We ran transition-state theory on rev-vdW-DF2//r2SCAN+rVV10 on the reaction O-H* + HfCl4 → O-HfCl3* + HCl on a-SiO2 (4.1 OH/nm²) (1.45 nm² cell, gas at 10 Pa) (remark: this method missed its lab check on sticking probabilities; one patch of a glass that a learned potential made; the slab has a lower form) and found that its log10 of net reaction events per site per second at 150 °C, disregarding competing reactions is 4.1, its log10 of net reaction events per site per second at 250 °C, disregarding competing reactions is 3.7, its log10 of net reaction events per site per second at 350 °C, disregarding competing reactions is 3.1 and its log10 of net reaction events per site per second at 450 °C, disregarding competing reactions is 2.6.